Simulation summary

Crystal	System	Theory	Remark	q_Bader(reacting Si) at the TS [e]
amorphous SiO2 with a surface concentration of 1.4 free –OH sites/nm²	etch step (*O)3Si(OH) + H2O(g) + H2O(g) → (*O)2Si(OH)2 + *OH + H2O(g) (H2O breaking the Si-O back bond, with a second H2O as the proton's relay), at the Si that starts bonded to O at 1.62, O at 1.63, O at 1.65 and O at 1.66 Å, whose 1.66 Å bond breaks, 1.45 nm² cell	r2SCAN+rVV10	one patch of a glass that a learned potential made; one site of one small amorphous model; the surface is metastable, as it has a lower form; charges from the smooth valence density	3.23